We ran r²SCAN+SOC on As incorporated on the Cu sublattice in Cu2ZnGeTe4 [I-42m, #121] (1/8 substitution) (remark: doubtful: it includes the strain energy of another functional's geometry) and found that its substitution energy E_sub is 2.38 eV.
When Al incorporated on the Sn sublattice in Sn2GeTe4 [P-1, #2] (1/10 substitution) is calculated with GGA-PBEsol, the substitution energy E_sub is -0.26 eV.
When Zr incorporated on the Ti sublattice in TiMoGe4 [C2/m, #12] (1/6 substitution) is calculated with optB86b-vdW (remark: doubtful: it includes the strain energy of another functional's geometry), the substitution energy E_sub is -0.12 eV.
We ran HSE on Pt substituting for Au in Sc3NiAu2 [P4/mmm] (1 in 8) and found that its substitution energy E_sub is -1.10 eV.
We ran BLYP on Mg incorporated on the Ge sublattice in A15-type V3Ge (1/8 substitution) (remark: doubtful: it includes the strain energy of another functional's geometry) and found that its substitution energy E_sub is 2.25 eV.
When Ag incorporated on the Rh sublattice (next to 10 Ir and 2 Rh) in Ir5Rh3 [Cmmm, #65] (1/12 substitution) is calculated with HSE (remark: doubtful: it includes the strain energy of another functional's geometry), the substitution energy E_sub is 1.86 eV.
We ran r²SCAN+rVV10 on Co substituting for Fe in NaLa2FeO6 [R-3] (1 in 4) and found that its substitution energy E_sub is 1.91 eV.
When Al substituting for Ge (next to 4 Sn) in SnGe2 [I-4m2] (1 in 20) is calculated with r²SCAN, the substitution energy E_sub is 0.47 eV.
We ran LAK on P substituting for Se (site 3 of 3) in ZrMoSe3Te [P3m1] (1 in 12) (remark: doubtful: it includes the strain energy of another functional's geometry) and found that its substitution energy E_sub is 1.37 eV.
When Al incorporated on the Cd sublattice in ilmenite CdSnO3 (1/8 substitution) is calculated with DFT-LDA (remark: doubtful: it includes the strain energy of another functional's geometry), the substitution energy E_sub is -3.03 eV.
We ran r²SCAN+D3(BJ) on Sr incorporated on the Y sublattice in YAl6 [P4/nbm, #125] (1/4 substitution) (remark: doubtful: it includes the strain energy of another functional's geometry) and found that its substitution energy E_sub is 1.06 eV.
We ran AM05 on Cd incorporated on the In sublattice (site 2 of 2) in KScIn2Br6 [R3, #146] (1/6 substitution) and found that its substitution energy E_sub is 1.15 eV.
When Sb incorporated on the As sublattice (site 4 of 4) in InGa6As7 [I-4m2, #119] (1/35 substitution) is calculated with PBEsol+D3 (remark: doubtful: it includes the strain energy of another functional's geometry), the substitution energy E_sub is 0.53 eV.
We ran HSE06+D3(BJ) on As incorporated on the Se sublattice in NbW3S6Se2 [Imm2, #44] (1/4 substitution) and found that its substitution energy E_sub is 1.87 eV.
We ran GGA-PBEsol on Y incorporated on the Sr sublattice in Sr2AuBiO6 [C2/m, #12] (1/10 substitution) and found that its substitution energy E_sub is -1.59 eV.
We ran AM05 on Hf substituting for Sc (12-fold site) in Sc5Pd2Au [I4/mcm] (1 in 20) (remark: doubtful: it includes the strain energy of another functional's geometry) and found that its substitution energy E_sub is 0.52 eV.
When Nb incorporated on the S sublattice in tavorite LiFeSO4F (1/4 substitution) is calculated with r²SCAN+rVV10 (remark: doubtful: it includes the strain energy of another functional's geometry), the substitution energy E_sub is -4.07 eV.
We ran PET-OMat-S (machine-learned potential) on Bi incorporated on the Sb sublattice in Hf4SbAs2P [P-6m2, #187] (1/4 substitution) and found that its substitution energy E_sub is 0.86 eV.
When C incorporated on the P sublattice (site 1 of 2) in Al3PAs2 [Pm, #6] (1/8 substitution) is calculated with TM (remark: doubtful: it includes the strain energy of another functional's geometry), the substitution energy E_sub is 2.27 eV.
When N incorporated on the O sublattice (site 1 of 4) in BaCaSn2O6 [Pmn2_1, #31] (1/24 substitution) is calculated with HSE (remark: doubtful: it includes the strain energy of another functional's geometry), the substitution energy E_sub is 5.16 eV.
We ran r²SCAN+SOC on Cu incorporated on the Pt sublattice (next to 4 Ge, 3 Pd and 3 Pt) in PdPt2NiGe2 [P3m1, #156] (1/12 substitution) and found that its substitution energy E_sub is 1.11 eV.
We ran PET-OMat-S (machine-learned potential) on Li substituting for Ga in Zr2GaC [R3m] (1 in 7) and found that its substitution energy E_sub is 1.36 eV.
When Se incorporated on the S sublattice in Sc4InS2 [P2_1/m, #11] (1/8 substitution) is calculated with r²SCAN, the substitution energy E_sub is 0.84 eV.
When Zr substituting for Hf (4-fold site) in Hf6PdAs2 [P31m] (1 in 18) is calculated with r²SCAN+SOC (remark: doubtful: it includes the strain energy of another functional's geometry), the substitution energy E_sub is -0.03 eV.